Simulation summary

Task: estimate the DFT-r2SCAN result for substitutional Cu on the Ni sublattice at the Σ5 (210)/[001] STGB in fluorite NiSi₂ (solute on the Ni site 2.0 Å away from the interface plane, boundary area of 1.30 nm² per solute atom) (remark: not checked against measurements).
Answer: energy of the segregated solute minus that of the solute on a substitutional site in bulk NiSi₂ -0.35 eV